Simulation summary

- Cu atom occupying an Ta site in amorphous Ta$_{50}$C$_{25}$N$_{25}$, mean value over the sites sampled: RPBE on r²SCAN geometries (remark: not checked against measurements; a learned potential made the glass; only 2 sites gave a value; sites were chosen for an easy hop of the host's atom) jump barrier into an adjacent tantalum vacancy 0.33 eV